zinc- and zirconium-codoped wurtzite GaN, with 25% and 25% of cation sites occupied, respectively, unstressed, disorder represented by a single Ga₂₄Zn₁₂Zr₁₂N₄₈ quasirandom cell by PBEsol (remark: the same calculation in HSE06 missed its lab check) => theoretical band gap (counting any defect levels) 1.42 eV
otherwise H-covered Si(001)-2×1, band of the Ge-H stretch of GeH bonded to Ge and Si (one mode per cell) at the reacting site after the step GeH3* → GeH* + H2(g) (at the two atoms of one dimer (Ge-GeH3 and Ge-H)), 2.4 nm² cell by r2SCAN+rVV10 (remark: the product may have lower forms) => mean length of the stretching bonds 1.603 Å, Cartesian force constant between the bond's two atoms (along the bond) 11.6 eV/Å²
O interstitial in amorphous In-Ga-O (In:Ga = 3:1), site hosting a peroxo group at defect charge 0, one O neighboring Ga at 1.90 Å and In at 2.24 and 2.45 Å, its partner In at 2.18 and 2.28 Å, Fermi level at the bottom of the conduction band, with respect to 1/2 O₂ by HISS (remark: a learned potential made the glass; not checked against measurements, and a related check on crystals missed; a single hole may be bound too weakly; one site in one model) => formation energy (charge -1) 0.51 eV
cobalt metal (space group No. 194), cleavage through a sheet of Mo on Co sites in the (0001) plane, 1 Mo per 4 primitive in-plane unit cells (planar density 4.78 × 10¹⁴ cm⁻²), electrically neutral cell, fracture plane between layers initially 1.98 Å apart by PBEsol => largest atomic magnetic moment (at a rigid opening of 2.2 Å) 1.78 μB, largest atomic magnetic moment (rigidly separated, far apart) 1.77 μB
aqueous half-reaction [Ir(NH3)5(H2O)]⁴⁺ + e⁻ ⇌ [Ir(NH3)5(H2O)]³⁺ by LC-ωPBE-D3(BJ)/SMD//B3LYP-D4 with no outer waters and a literature proton hydration energy (remark: the same calculation in ωB97M-V/SMD missed its lab check; the method's mean absolute error on like measurements is 0.44 V) => standard reduction potential vs SHE 2.81 V
an isolated pair of neutral Ga and Xe atoms, lowest electronic state found, spin-unrestricted by scalar-relativistic r2SCAN => expectation value of S² (1.3 Å apart) 0.76, expectation value of S² (1.4 Å apart) 0.76, expectation value of S² (1.5 Å apart) 0.76, expectation value of S² (1.6 Å apart) 0.76, expectation value of S² (1.8 Å apart) 0.76, expectation value of S² (2 Å apart) 0.76
Cu2O(100) with 5.6 bridging OH per nm² (a model of copper's native oxide), reaction OH* + EtOH → OEt* + H2O (EtOH = ethanol), 1.43 nm² cell by optB88-vdW//r2SCAN+rVV10 (remark: r2SCAN+rVV10 missed its lab check on barriers; a lower path may exist) => activation barrier (from the adsorbed state) 0.74 eV, transition-state energy (relative to the separated reactants) -0.02 eV
one Ga atom on free-standing monolayer 1H-WS2 with one S vacancy in the upper face by r2SCAN+rVV10 (remark: not checked against measurements) => barrier to pass through the sheet from where it lands (from above) 5.59 eV, barrier to pass through the sheet from where it lands (from below) 5.07 eV
interstitial H in non-crystalline Ga₂O₃, charge state q = -1, hydroxyl with r(O–Ga) = 1.86, 1.88 Å and r(H···O) = 1.41 Å to the next O by r²SCAN (remark: a learned potential made the glass; this method's wavenumbers just missed their lab check) => harmonic O-H stretch wavenumber 2050 cm-1, O-H bond length 1.057 Å, Bader charge of H 0.65 e
clean (110) surface of tungsten, O atom (in CH3O2S; bonded to S, and to W of the surface; one of 2 alike) of reacted MeSO3H (split into CH3O2S (on W) and OH (on W)), surface coverage 0.88 nm⁻² by PBEsol ΔSCF on r2SCAN+rVV10 geometries (remark: not checked against measurements; other products may be lower) => core-level O 1s binding-energy shift (relative to O bonded to S in gaseous MeSO3H, after adding the adsorbate-free surface's work function) -2.14 eV
rearranged form of bare C54-TiSi2(001), after adsorbing 15.3 H per nm², reaction H(g) → H(surface), cell area 1.57 nm² by RPBE//r2SCAN+rVV10 (remark: not checked against measurements; a rebuilt layer, which a real surface needn't reach) => mean reaction energy (from zero up to this coverage) -2.28 eV
the gas-phase dissociative ionization e⁻ + SiClI2 → SiClI + I⁺ + 2 e⁻ by ωB97M-V//ωB97X-D3(BJ) (remark: not checked against measurements) => thermochemical threshold energy at 0 K 11.62 eV